DFT results

Compound & Case & Method & Remark & D_0 [eV] \\
\hline
the gas-phase dissociation SiCl2(SMe2) → SiCl2 + Me2S & - & ωB97M-V//ωB97X-D3(BJ) & not checked against measurements & 0.71 \\
reaction POBr$_3$(g) → PBr$_3$(g) + O(g) & - & PBE0-D3(BJ)//ωB97X-D3(BJ) & not checked against measurements & 5.00 \\
reaction MoSF$_2$(g) → MoSF(g) + F(g) & - & CCSD(T)//ωB97X-D3(BJ) & not checked against measurements; some of this molecule's thresholds have a large triples correction & 5.28 \\
the gas-phase dissociation AsMe2(SMe) → AsMe2 + SMe & - & CCSD(T)//ωB97X-D3(BJ) & not checked against measurements & 2.61 \\
reaction GaBrI(g) → GaBr(g) + I(g) & - & ωB97M-V//ωB97X-D3(BJ) & not checked against measurements & 0.82 \\
reaction PO$_2$Br(g) → PO$_2$(g) + Br(g) & - & B2GP-PLYP-D3(BJ)//ωB97X-D3(BJ) & not checked against measurements & 2.75 \\
gas-phase dissociation MoO2Cl2(NHMe2) → MoOCl2(NHMe2) + O & - & r²SCAN-D4//ωB97X-D3(BJ) & not checked against measurements; a ground state's spin is unsure & 5.97 \\
gas-phase dissociation V(NEtMe)3 → V(NEtMe)2 + NEtMe & - & PBE0-D3(BJ)//ωB97X-D3(BJ) & not checked against measurements & 3.00 \\
gas-phase dissociation NEt → H2CN + CH3 & parent molecule: ethylnitrene & PBE0-D3(BJ)//ωB97X-D3(BJ) & not checked against measurements & 1.08 \\
gas-phase dissociation Co(MeCp)H → Co(MeCp) + H & - & PBE0-D3(BJ)//ωB97X-D3(BJ) & not checked against measurements & 3.00 \\
the gas-phase dissociation SiFBrI2 → SiFBrI + I & - & B2GP-PLYP-D3(BJ)//ωB97X-D3(BJ) & not checked against measurements & 3.03 \\
reaction Co(SiH$_3$)(CO)$_3$(g) → Co(CO)$_3$(g) + SiH$_3$(g) & - & PBE0-D3(BJ)//ωB97X-D3(BJ) & not checked against measurements; the double hybrid and the other functionals disagree & 1.96 \\